First-principles data

formula & symmetry & system & method & remark & result \\
\hline
Cd5S3Se2 & R-3m & - & DFT-HSE06 & - & volume 21 Å³ per atom \\
Ca2 N2 Pt1 Sb1 & Pmmm & - & DFT (LDA) & - & formation energy -0.8 eV per atom \\
Mn3 Pt2 & P4/mmm & -2% uniaxial strain along [100] & DFT-PBEsol & not the ground state; doubtful & lowest optical phonon at the zone centre (negative if imaginary) 48.93 cm⁻¹ \\
Ag2 Ca1 Ge1 & R$\bar{3}$m & - & r2SCAN-L & - & density of states within about 0.2 eV of the Fermi level 0.263 states/eV per atom; mean Fermi velocity 7.061 10⁵ m/s \\